Calculated properties

Task: estimate the HSE06 hybrid DFT result for BeZn2SeTe2 [P3m1].
Answer: calculated VBM–CBM gap 1.8 eV